Task: estimate the GGA-PBEsol result for BaSnO3 in Pm-3m (lattice parameters set to SrSnO3 values).
Answer: lowest zone-center optical phonon frequency (negative if imaginary) 138.4 cm⁻¹

Task: estimate the GFN1-xTB (tight binding) result for Ga3AlN4 in P3m1 (+3% biaxial strain in the (0001) plane).
Answer: lowest zone-center optical phonon frequency (negative if imaginary) 71.08 cm⁻¹

Q: What does GGA-PBEsol give for CaAl2 in I4/mmm (lattice parameters set to CaCd2 values)?
A: The lowest zone-center optical phonon frequency (negative if imaginary) is 137.1 cm⁻¹.

Q: What does MACE-MPA-0 (machine-learned potential) give for hcp Ru in P6_3/mmc?
A: The lowest zone-center optical phonon frequency (negative if imaginary) is 180.3 cm⁻¹.

Q: What does Tersoff (force field) give for Ge5Si3 in P3m1 (at 4 GPa)?
A: The lowest zone-center optical phonon frequency (negative if imaginary) is 79.17 cm⁻¹.

Task: estimate the MACE-MPA-0 (machine-learned potential) result for ordered Sn0.5Ge0.25Si0.25Se2 in Cmm2.
Answer: lowest zone-center optical phonon frequency (negative if imaginary) -74.51 cm⁻¹

Task: estimate the PET-MAD-S 1.6 (machine-learned potential) result for HfMoN2 in P-6m2 ((0001) biaxial strain, ε = +1%).
Answer: lowest zone-center optical phonon frequency (negative if imaginary) 121.0 cm⁻¹

Task: estimate the r²SCAN result for Al2NP in P3m1 ((0001) biaxial strain, ε = -1%).
Answer: lowest zone-center optical phonon frequency (negative if imaginary) 160.1 cm⁻¹

Task: estimate the GGA-PBEsol result for tetragonal BaTiO3 in P4mm (+5.4% shear strain between [110] and [001]) (remark: doubtful: the cells may differ in a second way, such as a distortion that only some of them made, so their differences needn't come from the stated change).
Answer: lowest zone-center optical phonon frequency (negative if imaginary) 154.7 cm⁻¹, average ε_∞ 5.906 and static refractive index n(0) averaged over directions 2.430
In experiments on unstrained BaTiO3 (P4mm), the electronic permittivity is 5.76 (square of refractive index) and the refractive index is 2.4 (average index).

Q: What does MACE-MPA-0 (machine-learned potential) give for CdSTe4 in Pmn2_1?
A: The lowest zone-center optical phonon frequency (negative if imaginary) is -39.13 cm⁻¹.

Task: estimate the SevenNet-0 (machine-learned potential) result for HfGeO4 in P-421m.
Answer: lowest zone-center optical phonon frequency (negative if imaginary) 108.3 cm⁻¹

Task: estimate the SevenNet-0 (machine-learned potential) result for ordered Ga0.5Al0.5Bi in P-4m2.
Answer: lowest zone-center optical phonon frequency (negative if imaginary) 47.90 cm⁻¹

Q: What does PET-MAD-S 1.6 (machine-learned potential) give for ordered TaGe0.5Sn0.5 in P3m1?
A: The lowest zone-center optical phonon frequency (negative if imaginary) is 96.58 cm⁻¹.

Q: What does DFT-LDA give for MgScS2I in I-4m2?
A: The lowest zone-center optical phonon frequency (negative if imaginary) is 33.42 cm⁻¹.

Task: estimate the GGA-PBEsol result for GeSb2Se4 in I-4m2.
Answer: lowest zone-center optical phonon frequency (negative if imaginary) -107.9 cm⁻¹

Task: estimate the MACE-MPA-0 (machine-learned potential) result for PtPdNi2Ge4 in Pm.
Answer: lowest zone-center optical phonon frequency (negative if imaginary) 77.53 cm⁻¹

Q: What does MACE-MPA-0 (machine-learned potential) give for Sr2TaSnO6 in Fm-3m?
A: The lowest zone-center optical phonon frequency (negative if imaginary) is -163.4 cm⁻¹.

Q: What does DFT-LDA give for Mg2AsI in R3m ((0001) biaxial strain, ε = -3%)?
A: The lowest zone-center optical phonon frequency (negative if imaginary) is 30.69 cm⁻¹.

Task: estimate the r²SCAN result for SrPbTi2O6 in Pmm2 (under +4.5% shear between [001] and [100]).
Answer: lowest zone-center optical phonon frequency (negative if imaginary) 68.55 cm⁻¹, average ε_∞ 5.753 and static refractive index n(0) averaged over directions 2.398
Experimentally, Pb0.5Sr0.5TiO3 (alloy) has a refractive index of 2.27 (film, at 532 nm).

Task: estimate the PET-OMAD-S (machine-learned potential) result for GaAl2Sb2As in P3m1.
Answer: lowest zone-center optical phonon frequency (negative if imaginary) 41.67 cm⁻¹

Q: What does SevenNet-0 (machine-learned potential) give for ordered WGe0.5Si0.5O4 in C2/m?
A: The lowest zone-center optical phonon frequency (negative if imaginary) is 93.85 cm⁻¹.

Task: estimate the PBE+D3 result for CdZnTe2 in P3m1.
Answer: lowest zone-center optical phonon frequency (negative if imaginary) 30.41 cm⁻¹

Task: estimate the MACE-MPA-0 (machine-learned potential) result for AgCuTl2S4 in I-4.
Answer: lowest zone-center optical phonon frequency (negative if imaginary) 46.92 cm⁻¹

Task: estimate the PET-MAD-S 1.6 (machine-learned potential) result for D022 VAl3.
Answer: lowest zone-center optical phonon frequency (negative if imaginary) 252.0 cm⁻¹